Calculated properties

## Fe3Ni3Si2 (iron nickel silicide) (Pmmm, no. 47)
r²SCAN results
states at the Fermi level: 0.54 per eV per atom

## Ga2Sn intermetallic (I4/mmm, no. 139)
r²SCAN results
states at the Fermi level: 0.39 per eV per atom

## Sc2Pd8As (scandium palladium arsenide) (P4/mmm, no. 123)
r²SCAN results
states at the Fermi level: 0.21 per eV per atom

## Ni4Pt intermetallic (Imma, no. 74)
r²SCAN results
states at the Fermi level: 1.13 per eV per atom

## Mg6Sn2N (magnesium tin nitride) (Fm-3m, no. 225)
r²SCAN results
states at the Fermi level: 0.36 per eV per atom

## IrZn3 (I4/mmm)
r²SCAN results
states at the Fermi level: 0.31 per eV per atom

## ZrCrAl6 intermetallic (P4/mmm, no. 123)
r²SCAN results
states at the Fermi level: 0.33 per eV per atom

## CaPt2Zn3 intermetallic (Cmcm, no. 63)
r²SCAN results
states at the Fermi level: 0.30 per eV per atom

## Ca2Mg3Pt2Sn intermetallic (Cm, no. 8)
r²SCAN results
states at the Fermi level: 0.41 per eV per atom

## Sr3YSn12 (P4/mmm)
r²SCAN results
states at the Fermi level: 0.40 per eV per atom

## ScAgZn14 intermetallic (Amm2, no. 38)
r²SCAN results
states at the Fermi level: 0.30 per eV per atom

## CeCoCd intermetallic (Cmcm, no. 63)
r²SCAN results
states at the Fermi level: 0.60 per eV per atom

## ScCu2P2 (scandium copper phosphide) (P-3m1, no. 164)
r²SCAN results
states at the Fermi level: 0.40 per eV per atom

## YAu2Zn4 intermetallic (P42/mnm, no. 136)
r²SCAN results
states at the Fermi level: 0.32 per eV per atom

## SrCaZn3 intermetallic (Cmcm, no. 63)
r²SCAN results
states at the Fermi level: 0.73 per eV per atom

## Mg3AgBi intermetallic (P21/m, no. 11)
r²SCAN results
states at the Fermi level: 0.33 per eV per atom